First-principles data

Task: estimate the r2SCAN+rVV10 result for Y5SiBi2 [Pnma].
Answer: shortest Y–Si bond length 2.84 Å and shortest Y–Bi bond length 3.16 Å

Task: estimate the r2SCAN result for Ni4MgGd [F-43m].
Answer: nearest-neighbour spacing d(Ni–Ni) 2.43 Å, shortest Mg–Ni bond length 2.88 Å and shortest Gd–Ni bond length 2.89 Å

Q: What does r2SCAN+rVV10 give for RuKBr6 [F-43m]?
A: The shortest Ru–Br bond length is 2.47 Å and the shortest K–Br bond length is 3.59 Å.

Q: What does r2SCAN give for CuPd2Mn [I4/mmm]?
A: The shortest Mn–Pd bond length is 2.66 Å and the shortest Pd–Cu bond length is 2.66 Å.

Q: What does r2SCAN+rVV10 give for Bi6SrBa3Se13 [P2_1/m]?
A: The shortest Bi–Se bond length is 2.71 Å, the shortest Sr–Se bond length is 3.04 Å and the shortest Ba–Se bond length is 3.27 Å.

Q: What does r2SCAN give for Mn12Sc2Si7 [P-6]?
A: The shortest Mn–Si bond length is 2.36 Å and the shortest Sc–Si bond length is 2.85 Å.

Q: What does r2SCAN give for RaGe6N8 [Imm2]?
A: The shortest Ge–N bond length is 1.79 Å and the shortest Ra–N bond length is 2.87 Å.

Q: What does r2SCAN+U give for CaMg30MnO32 [P4/mmm]?
A: The shortest Mg–O bond length is 2.01 Å, the shortest Mn–O bond length is 2.06 Å and the shortest Ca–O bond length is 2.18 Å.